Simulation summary

Q: What does rev-vdW-DF2//r2SCAN+rVV10 give for the reaction Ga(C2H5)3(g) → Ga(C2H5)2* + C2H5* (dissociative adsorption; Ga(C2H5)2 goes to the As atom and C2H5 to the In atom) at a threefold atom at the trench's edge and the dimer atom that it bears (bare In and bare As) on clean InAs(001) beta2(2x4) (2.96 nm² cell) (remark: r2SCAN+rVV10 missed its lab check on barriers)?
A: The activation energy with respect to the adsorbed reactant is 0.03 eV, the transition-state energy relative to the separated reactants is -0.74 eV, the activation energy for the back reaction is 0.39 eV and the overall reaction barrier, maximum energy rise from any state to a subsequent state is 0.03 eV.